Computed values

1. rhombohedral Hg2Mg3S2Te3 in No. 160: LDA calculated energy band gap 0.0 eV
2. tetragonal Sc2TiGaO in No. 123: HSE06 calculated energy band gap 0.0 eV
3. trigonal MgCd3Hg2Te6 in No. 156: N12 (remark: doubtful: the gap is so narrow that the bands may be crossed or inverted) calculated energy band gap 0.1 eV
4. monoclinic AsSeI in No. 11: CAM-B3LYP calculated energy band gap 3.9 eV
5. cubic MgAu2Al in No. 225: PBEsol calculated energy band gap 0.0 eV
6. Si5C in P-6m2, -1% uniaxial strain along [1-100]: HSE06 calculated energy band gap 0.0 eV
7. tetragonal CdBeSSe in No. 115: rev-vdW-DF2 calculated energy band gap 1.6 eV
8. Mg2Hg3Zn3Se8 in P3m1, on the lattice of Mg2Hg3Zn3S8: r2SCAN+D3(BJ) calculated energy band gap 0.6 eV